Computed values

formula & space group & case & method & remark & result \\
\hline
Hf3Zr2C4N & R-3m & neutral Hf vacancy (site 1 of 2), 30-atom cell & r²SCAN & doubtful: the cell's symmetry or starting geometry may have kept it from a lower structure & mean density of states in a window of roughly ±0.4 eV centred on E_F 0.245 states/eV per atom \\
Bi3Se3O & P63/m & neutral Bi-on-Se antisite, 28-atom cell & HSE & doubtful & mean density of states in a window of roughly ±0.4 eV centred on E_F 0.241 states/eV per atom \\
Y7Pd2Se2 & Imm2 & neutral Y vacancy (next to 2 Pd and 2 Se), 33-atom cell & r²SCAN & - & mean density of states in a window of roughly ±0.4 eV centred on E_F 0.830 states/eV per atom \\
Ti5Mo3C2N2 & C2 & - & BEEF-vdW & - & mean density of states in a window of roughly ±0.4 eV centred on E_F 0.652 states/eV per atom \\
MnCoPt6 & P4/mmm & neutral Co vacancy, 32-atom cell & GGA-PBEsol & not the ground state & mean density of states in a window of roughly ±0.4 eV centred on E_F 1.092 states/eV per atom; spin polarization near the Fermi level -13.35 %; maximum spin magnetic moment on a single atom 3.770 Bohr magnetons \\
PdNi5Te4Se4 & Imm2 & - & GGA-PBEsol & - & mean density of states in a window of roughly ±0.4 eV centred on E_F 0.602 states/eV per atom; E_mix (ref. PdNi5Se8 and PdNi5Te8, both F-43m) 15.26 meV/atom \\
LaPtGe3 & I4mm & Hf(La) center, 1 out of 5 & HSE & - & mean density of states in a window of roughly ±0.4 eV centred on E_F 0.237 states/eV per atom \\
BaSrMgIn & F-43m & Zn(Mg) center, 1 out of 8 & r2SCAN+SOC & - & mean density of states in a window of roughly ±0.4 eV centred on E_F 0.746 states/eV per atom \\
RhNi3Se8 & P-3m1 & Va(Se)⁰ center (next to 2 Ni and 1 Rh), 36 atoms per supercell & r2SCAN+rVV10 & - & mean density of states in a window of roughly ±0.4 eV centred on E_F 0.377 states/eV per atom \\
Ti7MoCN3 & Cm & neutral Ti vacancy (site 6 of 7), 36-atom cell & HSE & - & mean density of states in a window of roughly ±0.4 eV centred on E_F 0.372 states/eV per atom \\
Au2Zn3Sn2 & P63/mmc & Ga(Sn) center, 1 out of 12 & HSE & - & mean density of states in a window of roughly ±0.4 eV centred on E_F 0.284 states/eV per atom \\
IrZnGa4 & I4/mcm & - & vdW-DF & - & mean density of states in a window of roughly ±0.4 eV centred on E_F 0.422 states/eV per atom \\